Ta3Li5O10 in P-1, triclinic / r2SCAN / volume: 10.7 Å³ per atom
La2Rh5PtB4 in Pmmm, spin-orbit: if heavy / Eliashberg theory (on r2SCAN's linear response, with PBEsol's spin-orbit correction) / coherence length without defects in r2SCAN, with any correction for spin-orbit coupling: 357 nm / spread of the superconducting gap over the Fermi surface in r2SCAN, with any correction for spin-orbit coupling: 94 % / product of λ and the phonons' mean square energy in r2SCAN, with any correction for spin-orbit coupling: 347 meV²